Computed values

crystal; space group; method; result
tetragonal Zr4WGe3; #140; r2SCAN; volume 18.4 Å³/atom
trigonal LaAgS2O8; #164; SevenNet-0 (machine-learned potential); bulk modulus 50 GPa